{"formula": "bare (100) face of W", "case": "one impact of a neutral 25 eV He atom, target at 0 K, bombarded at normal incidence, line of incidence 1.29 and 1.64 Å from two W atoms in the top surface plane, depth zero at the highest host atom, negative on the vacuum side", "xc": "r2SCAN molecular dynamics", "remark": "one trajectory, not a mean", "net potential-energy increase ΔE_p after 0.4 fs [eV]": 0.05, "net potential-energy increase ΔE_p after 2.3 fs [eV]": 0.19, "net potential-energy increase ΔE_p after 4.1 fs [eV]": 0.55, "net potential-energy increase ΔE_p after 6 fs [eV]": 1.50, "net potential-energy increase ΔE_p after 8 fs [eV]": 4.87, "net potential-energy increase ΔE_p after 10.2 fs [eV]": 8.34}
{"formula": "Si(111), with one Cl on each top Si atom", "case": "recoil ejection of Cl from the surface, kick 25° from the outward normal at a random open azimuth to the Cl atom, which has 1 Cl-Si bond to the surface and is outermost, 1.15 nm² cell at 0 K, one trajectory after a recoil of 5.496 eV", "xc": "r2SCAN molecular dynamics", "net potential-energy increase ΔE_p after 11.62 fs [eV]": 1.15, "net potential-energy increase ΔE_p after 23.69 fs [eV]": 2.32, "net potential-energy increase ΔE_p after 41.23 fs [eV]": 3.46, "net potential-energy increase ΔE_p after 63.87 fs [eV]": 4.17, "net potential-energy increase ΔE_p after 89.97 fs [eV]": 4.30, "net potential-energy increase ΔE_p after 117.18 fs [eV]": 4.14}
{"formula": "bare (111) face of Cu", "case": "one impact of a neutral 15 eV Ar atom, target at 0 K, bombarded at normal incidence, line of incidence 0.71 and 1.90 Å from two Cu atoms in the top surface plane, depth zero at the highest host atom, negative on the vacuum side", "xc": "r2SCAN molecular dynamics", "remark": "one trajectory, not a mean", "net potential-energy increase ΔE_p after 174.8 fs [eV]": 6.06}
{"formula": "bare Pt(111)", "case": "one impact of a neutral 6.8 eV Xe atom, incident at 45° from the normal, on a line that passes 1.08 Å from Pt at the top and 1.87 Å from Pt at the top, slab at 0 K, depths below the host's highest atom, negative above it", "xc": "r2SCAN molecular dynamics", "remark": "one trajectory, not a mean", "net potential-energy increase ΔE_p after 1.3 fs [eV]": -0.07, "net potential-energy increase ΔE_p after 24 fs [eV]": -0.11, "net potential-energy increase ΔE_p after 44.4 fs [eV]": -0.11, "net potential-energy increase ΔE_p after 64.8 fs [eV]": 0.02, "net potential-energy increase ΔE_p after 85.7 fs [eV]": 0.65, "net potential-energy increase ΔE_p after 108.3 fs [eV]": 1.85}
{"formula": "uncovered (-111) face of HfO2 in the monoclinic phase", "case": "one impact of a neutral 35 eV Ar atom, incident along the normal, aimed at a point 0.1 Å from the highest atom, which is O, on a line that passes 0.10 Å from O at the top and 1.82 Å from Hf 0.9 Å below the top, slab at 0 K, depths below the host's highest atom, negative above it", "xc": "r2SCAN molecular dynamics", "remark": "one trajectory, not a mean", "net potential-energy increase ΔE_p after 289.2 fs [eV]": 13.83}
{"formula": "rearranged form of amorphous SiO2 with F", "case": "one impact of a neutral 25 eV Cl atom, incidence along the surface normal, impact parameter 0.56 Å with respect to F at 1.4 Å depth and 0.92 Å with respect to Si at 2.3 Å depth, surface temperature 0 K, depth counted downward from the top host atom", "xc": "r2SCAN molecular dynamics", "remark": "one trajectory, not a mean; a learned potential made the glass", "net potential-energy increase ΔE_p after 0.8 fs [eV]": -0.05, "net potential-energy increase ΔE_p after 6.2 fs [eV]": -0.04, "net potential-energy increase ΔE_p after 11.6 fs [eV]": 0.80, "net potential-energy increase ΔE_p after 17.3 fs [eV]": 6.52, "net potential-energy increase ΔE_p after 20.3 fs [eV]": 8.63, "net potential-energy increase ΔE_p after 26 fs [eV]": 4.39}
{"formula": "(0001) surface of graphite", "case": "one impact of a neutral 42 eV Ar atom, target at 0 K, bombarded at normal incidence, line of incidence 0.08 and 1.36 Å from two C atoms in the top surface plane, depth zero at the highest host atom, negative on the vacuum side", "xc": "r2SCAN molecular dynamics", "remark": "one trajectory, not a mean", "net potential-energy increase ΔE_p after 50 fs [eV]": 28.89, "net potential-energy increase ΔE_p after 83 fs [eV]": 18.61, "net potential-energy increase ΔE_p after 96.4 fs [eV]": 20.65, "net potential-energy increase ΔE_p after 107.9 fs [eV]": 21.08, "net potential-energy increase ΔE_p after 118.8 fs [eV]": 17.58, "net potential-energy increase ΔE_p after 130.6 fs [eV]": 18.98}